First-principles data

r2SCAN ΔSCF on r2SCAN+rVV10 geometries gives a surface Ru atom (bonded to 9 Ru, and to In of the adsorbate; level with the adsorbate-free surface's top heavy atom; one of 3 alike) beside the adsorbed product of the step InMe3 → InMe2* + Me* on pristine ruthenium (0001) substrate (adsorbed at a surface density of 0.99 × 10¹⁴ per cm²) (remark: its lab check passed, but had no case like this; the product may have lower forms) a Ru 3d5/2 binding energy (referenced to the Fermi level, calibrated to one measured line) of 279.65 eV, a Ru 3d5/2 BE shift from the substrate signal of -0.34 eV, an initial-state contribution to the Ru 3d5/2 core-level shift relative to the substrate peak of -0.28 eV and a relaxation contribution to the Ru 3d5/2 chemical shift with respect to the substrate peak of -0.06 eV.